Calculated properties

LAK on r2SCAN geometries run on a-InGaZnO₄ at a low density of 5.24 g/cm³, H on metal at an O vacancy holding one H (charge +1) (remark: such values missed their lab check, which had only other elements; a learned potential made the glass; some sites aren't minima in HSE06; some sites include a lasting rearrangement of the glass) finished: site-averaged ²H NMR quadrupolar coupling magnitude C_Q (24 sites) = 0.071 MHz, smallest absolute ²H quadrupole coupling constant C_Q among 24 sites = 0.046 MHz, upper end of the range of ²H C_Q magnitudes at 24 sites = 0.097 MHz, SD (1σ) of abs(C_Q) for ²H over 24 sites = 0.015 MHz, size of the quadrupole coupling C_Q of ²H (mean over the 4 sites where it's bonded to 1 Ga) = 0.077 MHz, size of the quadrupole coupling C_Q of ²H (mean over the 3 sites where it's bonded to 2 Ga) = 0.076 MHz